Computed values

[rVV10] AsSeCl in C2/m, pressurized to 2 GPa: lowest optical phonon at the zone centre (negative if imaginary) = 66.45 cm⁻¹
[r2SCAN meta-GGA] Li2YO6I in R-3, at 8 GPa: lowest optical phonon at the zone centre (negative if imaginary) = 168.5 cm⁻¹, mean electronic relative permittivity = 3.410, long-wavelength refractive index (mean over directions) = 1.847, birefringence (extraordinary less ordinary index) = 0.026
[PET-MAD-S 1.6 (machine-learned potential)] YScZnAg in P4mm: lowest optical phonon at the zone centre (negative if imaginary) = 96.71 cm⁻¹
[GGA-PBEsol] Ta₅NbC₄ in P4/m: lowest optical phonon at the zone centre (negative if imaginary) = 88.80 cm⁻¹